Mo (Im-3m), (100) cleavage with Cr replacing Mo atoms at the fracture plane, chromium sheet concentration 2.52/nm², equivalent to 1 in every 4 primitive planar cells, neutral supercell, split at an interlayer distance of 1.58 Å / r2SCAN+rVV10 on r2SCAN geometries (remark: not checked against measurements; r2SCAN probably overstates the clean faces' magnetism) / relaxed work of separation (both faces together): 7.08 J/m²
Ru (P6$_{3}$/mmc), (0001) cleavage with Co replacing Ru atoms at the fracture plane, cobalt sheet concentration 5.26/nm², equivalent to 1 in every 3 primitive planar cells, neutral supercell, split at an interlayer distance of 2.13 Å / r2SCAN (remark: not checked against measurements) / relaxed work of separation (both faces together): 5.37 J/m²
TiC (Fm-3m), cleavage fracture on (210) planes, cleaved with a step, in-plane cell dimensions 4.33 × 9.68 Å / RPBE on rescaled r2SCAN geometries (remark: not checked against measurements; may depend on the slab's thickness) / relaxed work of separation (both faces together, for the lowest structure found in r2SCAN): 4.39 J/m²
TiSi$_{2}$ (Cmcm), cleavage fracture on (100) planes, C49-type (a < c < b setting), cleavage splitting one atomic layer between both surfaces, terminations of 1 Ti + 1 Si and 1 Ti + 3 Si per surface cell / r2SCAN+rVV10 on r2SCAN geometries (remark: not checked against measurements; r2SCAN probably overstates the clean faces' magnetism) / relaxed work of separation (both faces together, in the 1×1 cell): 4.59 J/m²
Ir (Fm-3m), (111) cleavage with Ru replacing Ir atoms at the fracture plane, ruthenium sheet concentration 3.91/nm², equivalent to 1 in every 4 primitive planar cells, neutral supercell, split at an interlayer distance of 2.22 Å / PBEsol on rescaled r2SCAN geometries (remark: not checked against measurements; may be of another magnetic state) / relaxed work of separation (both faces together): 5.49 J/m²